First-principles data

Formula, Symmetry, System, Functional, Remark, Result
Mo6IrPt, "P-4m2, tetragonal", "SL with (m, n) = (2, 2)", PBEsol, doubtful: it includes the strain energy of another functional's geometry, ΔH_f -0.11 eV/atom
InGaSe2, -, "2D form, 2L, θ = 180°, Se atop Se", PBE+D3(BJ), -, interlayer binding energy of the bilayer 0.195 J/m2